{"formula": "amorphous SiO₂ surface bearing 4.1 OH groups per nm²", "case": "tetrakis(dimethylamido)zirconium adsorbed on a full inhibitor layer of acetic acid (bound by AcOH + OH* → C2H3O2* + H2O; 3.4 per nm²), lateral cell area: 1.45 nm²", "xc": "transition-state theory on HSE06-D3(BJ)//r2SCAN+rVV10", "remark": "not checked against measurements; one patch of a glass that a learned potential made; the slab has a lower form; with estimated vibrations", "log10 of the first-order rate constant for molecular desorption in s⁻¹ at 150 °C": 11.6}